First-principles data

Q: What does DFT (PBEsol) give for the band of the antisymmetric C-H stretch of CH3 bonded to Si (6 modes per cell) at the reacting site after the step O-H* + SiMe3Cl → O-SiMe3* + HCl on HfO2(-111) (monoclinic, hydroxylated, terminal OH 2.3/nm², bridging OH 2.3/nm²) (simulation cell of 1.3 nm²) (remark: such values missed their lab check in r2SCAN+rVV10; the product may have lower forms)?
A: The intensity-weighted centroid of the harmonic frequencies is 3029 cm⁻¹.

Task: estimate the DFT (r2SCAN) result for a Zn atom (neighbours O at 1.89, 1.92, 2.00 and 2.05 Å; nearest metal Ga at 2.99 Å) in amorphous InGaZnO4 of low density (4.75 g/cm³) (defect-free, quenched sample 5) (remark: not checked against measurements; a learned potential made the glass).
Answer: Zn 1s XPS binding energy shift (initial-state approximation) referenced to the mean of all Zn sites in the defect-free film -0.28 eV

Task: estimate the PBEsol ΔSCF on r2SCAN+rVV10 geometries result for an O atom (bonded to C) of intact adsorbed COS on Ir(111)-(2×2) with 0.25 ML of O in fcc sites (adsorbate coverage of 0.98 per nm²) (remark: not checked against measurements; at best metastable, as a reacted form is lower).
Answer: O 1s binding energy shift relative to O bonded to C in gas-phase COS (work function of the adsorbate-free surface added) -4.37 eV

Task: estimate the ωB97M-V//ωB97X-D3(BJ) result for the gas-phase dissociative ionization e⁻ + P(O)H → PH + O⁺ + 2 e⁻ (remark: not checked against measurements; unsure, as CCSD(T) disagrees).
Answer: 0 K thermochemical limit for the reaction 19.72 eV

Task: estimate the HSE06 + Boltzmann transport with a constant mean free path result for GaPtHf (space group P-62c, hexagonal) (structure optimized with r2SCAN) (remark: the same calculation in r2SCAN missed its lab check; so anisotropic that a polycrystal's value can lie far from the mean).
Answer: 1/(e·abs(mean RH)) at 295 K 0.504 ×10²² cm⁻³ and μH/λ at 295 K (mean free path λ in nm) 2.66 cm²/(V s)

Task: estimate the HSE06 ΔSCF on r2SCAN+rVV10 geometries result for a surface C atom (bonded to 3 H, and to W of the adsorbate; 1.2 Å above the adsorbate-free surface's top heavy atom) beside reacted WF6 (split into CH3F5W (with CH3 from the slab, with no bond to the surface) and F (on Si)) on α-cristobalite SiO2(101) slab with 4.9 Si-bound CH3 per nm² of surface (adsorbate coverage of 0.61 per nm²) (remark: its lab check passed, but had no case like this; other products may be lower).
Answer: C 1s core-level binding energy (CLBE, from the surface's pre-adsorption vacuum level, aligned to one measured peak) 289.66 eV

Q: What does rev-vdW-DF2//r2SCAN+rVV10 give for the removal of one surface atom as Cu(g) on Cu(111) surface carrying 13.7 adsorbed oxygen atoms per nm², with no termination before adsorption (cell area 0.66 nm²) (remark: not checked against measurements; a rebuilt layer, which a real surface needn't reach; an upper bound)?
A: The ΔE_removal at the most favorable site found, with any ligands drawn from the surface is 3.85 eV.

Task: estimate the transition-state theory on optB88-vdW//r2SCAN+rVV10 (no better than guessing on published processes) result for the initial uptake of MoO2Cl2 with no inhibitor on clean Mo(110) vs. hydroxylated m-ZrO2(-111) with 4.5 bridging OH/nm² (precursor gas at 10 Pa) (remark: r2SCAN+rVV10 missed its lab check on sticking probabilities; first steps on ideal surfaces, not a film's selectivity; this approach missed its lab check on selectivity; uptake on Mo(110) may be too high; uptake on ZrO2 may be too high).
Answer: base-10 logarithm of the uptake rate on Mo(110) relative to ZrO2 at 250 °C 0.0, base-10 logarithm of the uptake rate on Mo(110) relative to ZrO2 at 400 °C 0.0 and base-10 logarithm of the uptake rate on Mo(110) relative to ZrO2 at 550 °C 0.0